Within HSE06, a Hf self-interstitial (Hfᵢ) in monoclinic hafnium oxide (remark: further charges may be stable) is found to have a ZPL (h⁺ capture at q = +3) of 3.16 eV, a reorganization energy for hole capture by the q = +3 defect of 0.80 eV, an emission peak energy for radiative hole capture in charge state +3 of 2.36 eV and a luminescence band width at 300 K for capture of a hole by the defect with charge +3 of 0.60 eV.